Calculated properties

According to PBE0-D3(BJ)//ωB97X-D3(BJ), the dissociative (e,2e) reaction of gas-phase SbS yielding Sb⁺ and atomic S (remark: not checked against measurements; an atom's spin-orbit lowering may be too small) has an E_th (thermochemical, 0 K) of 12.39 eV.
At the r2SCAN with semicore states level, a Ga atom (bonded to 5 O at 1.81 to 2.12 Å) in amorphous indium gallium oxide with an atomic In:Ga ratio of 3:1 (no defects, quench #1) (remark: such values missed their lab check; a learned potential made the glass; the sign means little, as η is near 1) shows a C_Q (e²qQ/h) of ⁷¹Ga of -21.1 MHz.
At the r2SCAN+rVV10 on rev-vdW-DF2 geometries level, an ordered monolayer of the amine C8H19N (R-NH2 → RNH2*, R = octyl) on adsorbate-free monoclinic HfO2(-111) surface (surface density 2.29 molecules per nm², 1 in each cell) (remark: this kind of calculation missed its lab check; such changes were mostly too negative) shows a work function shift ΔΦ on coating (vacuum-level step, excluding band bending) of -1.52 eV.
At the ωB97M-V//r2SCAN+rVV10 level, the reaction H* + H* → H2(g) (recombinative desorption) at two bonded surface atoms (Ga-H and N-H) on otherwise clean GaN(10-10) under +3.0% in-plane strain (lateral cell area of 1.40 nm²) (remark: r2SCAN+rVV10 missed its lab check on barriers) shows an activation energy of 2.60 eV and a reverse activation barrier measured from the adsorbed final state of 0.80 eV.
At the r²SCAN level, an O atom (bonded to 2 In and 1 Zn; to 3 In and 1 Zn without the defect; 3.34 Å from the defect) at an O vacancy (charge 0; the missing O was bonded to 3 In and 1 Zn; nearest metals In at 1.9 Å, In at 2.0 Å, In at 2.4 Å, Zn at 2.7 Å and Ga at 3.6 Å) in amorphous In-Ga-Zn oxide (In:Ga:Zn = 4:1:1) (remark: not checked against measurements; a learned potential made the glass; it may ionize in a larger cell; with the core hole its sign may differ) shows an O 1s binding energy shift without final-state effects, relative to the O average in the defect-free film of -0.02 eV and an initial-state contribution to the O 1s binding energy shift, referenced to the same atom with no defect present of -0.25 eV.
According to r²SCAN, fcc Cu(100) roughened by 0.5 monolayer of its own atoms on random lattice sites (mean of 2 samples, 102 Å² surface cell) (remark: not checked against measurements) has a k∥-conserving fraction of electron reflection of 0.38 and a proportion of electrons scattered into another band on reflection of 0.00.
At the ωB97M-V//ωB97X-D3(BJ) level, the gas-phase dissociative ionization e⁻ + GeMe3(SiMe3) → GeMe2(SiMe3) + CH3⁺ + 2 e⁻ (remark: not checked against measurements) shows an E_th (thermochemical, 0 K) of 13.01 eV.
According to r2SCAN+rVV10, an O vacancy with added N near the interface of amorphous HfO2 on monolayer WSe2 (depth in a-HfO2 = 2.0 Å, relative to interface 1) (remark: one site in one model; one charge is only metastable; the same calculation in HSE06 missed its lab check) has a (0/-1) charge transition level above the VBM of monolayer WSe2 of -0.39 eV.
According to a collision-limit estimate on ωB97M(2)//PBE0-D3(BJ) with Lindemann falloff, the gas-phase reaction Al(EtCp)Cl2 → AlCl2 + EtCp (remark: not checked against measurements) has a log10 of an upper bound on the rate constant in s⁻¹ at 300 °C, in 100 Pa of N2 of -11.1.
At the rev-vdW-DF2//r2SCAN+rVV10 level, the reaction O-H* + SiH2(NHtBu)2 → O-SiH2(NHtBu)* + tBuNH2 (first ligand exchange) on amorphous SiO2 with an areal OH density of 4.1 groups/nm² (lateral cell area of 1.45 nm²) (remark: not checked against measurements; one patch of a glass that a learned potential made) shows an E_ads before reaction (negative = bound) of -1.16 eV, a net reaction energy including product desorption, from separated reactants to separated products of -0.85 eV, a reaction energy from separated reactants to separated products, best site found of -1.32 eV, a ΔE_rxn from the separated reactants to the adsorbed products, prior to desorption of -1.33 eV and a desorption energy of the gaseous product of 0.48 eV.
At the a collision-limit estimate on r2SCAN-D4//PBE0-D3(BJ) level, the gas-phase reaction BCl2I → BCl2 + I (remark: not checked against measurements) shows a log10 of an upper bound on the high-pressure rate constant in s⁻¹ at 200 °C of -18.1, a log10 of an upper bound on the high-pressure rate constant in s⁻¹ at 300 °C of -12.1 and a log10 of an upper bound on the high-pressure rate constant in s⁻¹ at 400 °C of -7.9.
At the PBEsol level, the tetragonal polymorph of ZrO2 (P42/nmc) with germanium replacing 6.25% of the host cations (epitaxial constraint: polar phase (001), biaxial strain -3%, orientation of lowest energy for this phase, 1 SQS, Zr30Ge2O64) (remark: the same calculation in r2SCAN+rVV10 missed its lab check) shows a relative energy (polar Pca2_1 film = 0) of -44.0 meV per formula unit.
At the LAK on r2SCAN geometries level, an O atom (bonded to 2 In and 1 Zn at 2.00 to 2.12 Å) in amorphous indium zinc oxide with an atomic In:Zn ratio of 1:3 (no defects, quench #3) (remark: such values missed their lab check; a learned potential made the glass) shows a ¹⁷O QCC (C_Q) of 3.74 MHz.
At the ωB97X-D3(BJ) level, gaseous AsFCl⁻ (singlet, anion of: chlorofluoroarsenic) shows an As–F interatomic distance of 1.821 Å, an As–Cl interatomic distance of 2.277 Å and a Cl–As–F interatomic angle of 96 degrees.
At the HSE06//r2SCAN+rVV10 level, the removal of one surface atom as H2O(g) on HF-treated MoO3(010) (alpha phase, bare before treatment, 1.5 molecules adsorbed per nm²) (A = 1.29 nm² per surface cell) (remark: not checked against measurements; an upper bound; the slab may be too thin) shows a minimum removal energy over the sites sampled, any ligands coming from the surface of 1.54 eV.
According to B3LYP-D4/C-PCM, the fifth intermediate in the aqueous cleavage of the Si-N bond of SiF3-NHSiH3 (a cluster model of silicon nitride) by water (helped by H2PO4⁻) (3 further explicit waters, etchant at 1 mol/L, associative path; at this point: adduct) has a Si-N bond distance (bond to the leaving group) of 1.948 Å, a length of the new Si-O bond of 1.646 Å and an angle of the new bond relative to the bond to the leaving group of 88 degrees.